Calculations on LiSrCuF6 [P312] (+2.25% uniaxial strain along [1-100]) with DFT-r2SCAN yield a largest spin moment on one atom of 1.237 μB, an energy relative to the unstrained cell of 1.108 meV/atom and a uniaxial stress, positive in tension of 1.208 GPa. Calculations on SrMgAu2Si2 [P-3m1] with r2SCAN+SOC yield a formation energy of -0.55 eV per atom.